Simulation summary

Calculations on In0.0625Ga0.9375N/Al0.3125Ga0.6875N on GaN(0001) with HSE06 + SOC yield a conduction band offset (Al₀.₃₁₂₅Ga₀.₆₈₇₅N relative to In₀.₀₆₂₅Ga₀.₉₃₇₅N) of 0.521 eV, a theoretical energy gap of In₀.₀₆₂₅Ga₀.₉₃₇₅N of 2.96 eV and a theoretical energy gap of Al₀.₃₁₂₅Ga₀.₆₈₇₅N of 3.80 eV.
With HSE06 + SOC, we obtain for In₀.₂₅Ga₀.₇₅As₀.₂₅Sb₀.₇₅/GaAs₀.₀₆₂₅Sb₀.₉₃₇₅, strained to GaSb (001) a conduction band offset (GaAs₀.₀₆₂₅Sb₀.₉₃₇₅ relative to In₀.₂₅Ga₀.₇₅As₀.₂₅Sb₀.₇₅) of 0.235 eV, a valence band offset (In₀.₂₅Ga₀.₇₅As₀.₂₅Sb₀.₇₅ relative to GaAs₀.₀₆₂₅Sb₀.₉₃₇₅) of -0.0577 eV, a theoretical energy gap of In₀.₂₅Ga₀.₇₅As₀.₂₅Sb₀.₇₅ of 0.323 eV and a theoretical energy gap of GaAs₀.₀₆₂₅Sb₀.₉₃₇₅ of 0.500 eV.
Calculations on CdS0.9375Te0.0625/Cd0.1875Mg0.8125S0.75Te0.25 on Cd0.8125Mg0.1875S(001) with HSE06 + SOC yield a conduction band offset (Cd₀.₁₈₇₅Mg₀.₈₁₂₅S₀.₇₅Te₀.₂₅ relative to CdS₀.₉₃₇₅Te₀.₀₆₂₅) of 1.06 eV, a valence band offset (CdS₀.₉₃₇₅Te₀.₀₆₂₅ relative to Cd₀.₁₈₇₅Mg₀.₈₁₂₅S₀.₇₅Te₀.₂₅) of -0.189 eV, a theoretical energy gap of CdS₀.₉₃₇₅Te₀.₀₆₂₅ of 1.76 eV and a theoretical energy gap of Cd₀.₁₈₇₅Mg₀.₈₁₂₅S₀.₇₅Te₀.₂₅ of 2.64 eV.
With HSE06 + SOC, we obtain for Al0.9375Ga0.0625As0.125P0.875/GaAs on GaAs(001) a conduction band offset (GaAs relative to Al₀.₉₃₇₅Ga₀.₀₆₂₅As₀.₁₂₅P₀.₈₇₅) of 0.257 eV, a valence band offset (Al₀.₉₃₇₅Ga₀.₀₆₂₅As₀.₁₂₅P₀.₈₇₅ relative to GaAs) of -0.815 eV, a theoretical energy gap of Al₀.₉₃₇₅Ga₀.₀₆₂₅As₀.₁₂₅P₀.₈₇₅ of 1.86 eV and a theoretical energy gap of GaAs of 1.30 eV.
Calculations on potassium niobate/strontium titanate, strained to SrTiO₃ (001) with a dielectric-dependent hybrid + SOC (remark: this method failed a lab check: barrier for electrons) yield a conduction band offset (SrTiO₃ relative to KNbO₃) of 0.708 eV.
With HSE06 + SOC, we obtain for Si₀.₅₉₃₇₅Ge₀.₄₀₆₂₅/Si₀.₀₆₂₅Ge₀.₉₃₇₅, strained to Ge (001) a conduction band offset (Si₀.₀₆₂₅Ge₀.₉₃₇₅ relative to Si₀.₅₉₃₇₅Ge₀.₄₀₆₂₅) of 0.435 eV, a valence band offset (Si₀.₅₉₃₇₅Ge₀.₄₀₆₂₅ relative to Si₀.₀₆₂₅Ge₀.₉₃₇₅) of -0.289 eV, a theoretical energy gap of Si₀.₅₉₃₇₅Ge₀.₄₀₆₂₅ of 0.614 eV and a theoretical energy gap of Si₀.₀₆₂₅Ge₀.₉₃₇₅ of 0.760 eV.
Calculations on aluminum phosphide/GaAs₀.₈₁₂₅P₀.₁₈₇₅, strained to In₀.₃₁₂₅Al₀.₆₈₇₅P (001) with HSE06 + SOC yield a conduction band offset (GaAs₀.₈₁₂₅P₀.₁₈₇₅ relative to AlP) of 0.498 eV, a valence band offset (AlP relative to GaAs₀.₈₁₂₅P₀.₁₈₇₅) of -0.919 eV, a theoretical energy gap of AlP of 1.99 eV and a theoretical energy gap of GaAs₀.₈₁₂₅P₀.₁₈₇₅ of 1.57 eV.
With a dielectric-dependent hybrid + SOC, we obtain for barium titanate/KNb₀.₅Sb₀.₅O₃, strained to KNb₀.₅Sb₀.₅O₃ (001) (remark: this method failed a lab check: barrier for electrons) a conduction band offset (KNb₀.₅Sb₀.₅O₃ relative to BaTiO₃) of 0.710 eV.
Calculations on MgS₀.₈₇₅Se₀.₁₂₅/Hg₀.₅Zn₀.₀₆₂₅Cd₀.₄₃₇₅S, strained to GaAs (001) with HSE06 + SOC yield a conduction band offset (Hg₀.₅Zn₀.₀₆₂₅Cd₀.₄₃₇₅S relative to MgS₀.₈₇₅Se₀.₁₂₅) of -2.05 eV, a valence band offset (MgS₀.₈₇₅Se₀.₁₂₅ relative to Hg₀.₅Zn₀.₀₆₂₅Cd₀.₄₃₇₅S) of -1.05 eV, a theoretical energy gap of MgS₀.₈₇₅Se₀.₁₂₅ of 4.23 eV and a theoretical energy gap of Hg₀.₅Zn₀.₀₆₂₅Cd₀.₄₃₇₅S of 1.13 eV.
Calculations on β-AlIn₀.₅Ga₀.₅O₃/β-Al₀.₂₅In₀.₅Ga₁.₂₅O₃, strained to β-Ga₂O₃ (010) with a dielectric-dependent hybrid + SOC yield a conduction band offset (β-Al₀.₂₅In₀.₅Ga₁.₂₅O₃ relative to β-AlIn₀.₅Ga₀.₅O₃) of -0.362 eV, a theoretical energy gap of β-AlIn₀.₅Ga₀.₅O₃ of 5.14 eV and a theoretical energy gap of β-Al₀.₂₅In₀.₅Ga₁.₂₅O₃ of 4.58 eV.
Calculations on Ge₀.₈₇₅Sn₀.₁₂₅/Si₀.₀₆₂₅Ge₀.₉₃₇₅, strained to Si₀.₅Ge₀.₅ (001) with HSE06 + SOC yield a conduction band offset (Si₀.₀₆₂₅Ge₀.₉₃₇₅ relative to Ge₀.₈₇₅Sn₀.₁₂₅) of 0.125 eV, a valence band offset (Ge₀.₈₇₅Sn₀.₁₂₅ relative to Si₀.₀₆₂₅Ge₀.₉₃₇₅) of 0.321 eV and a theoretical energy gap of Si₀.₀₆₂₅Ge₀.₉₃₇₅ of 0.741 eV.
Calculations on Si0.1875Ge0.8125/Ge on Si0.1875Ge0.8125(001) with HSE06 + SOC yield a conduction band offset (Ge relative to Si₀.₁₈₇₅Ge₀.₈₁₂₅) of -0.0233 eV, a valence band offset (Si₀.₁₈₇₅Ge₀.₈₁₂₅ relative to Ge) of -0.193 eV, a theoretical energy gap of Si₀.₁₈₇₅Ge₀.₈₁₂₅ of 0.926 eV and a theoretical energy gap of Ge of 0.710 eV.